Computed values

Q: What does r2SCAN give for hexagonal Ta4TiN5 in #189?
A: The crystallographic density Dx is 12.46 g/cm³, the formation energy ΔEcp relative to the most competing phases is 46 meV/atom, the atomization energy per atom is 7.47 eV atom⁻¹ and the density of states at the Fermi level is 0.14 per eV per atom.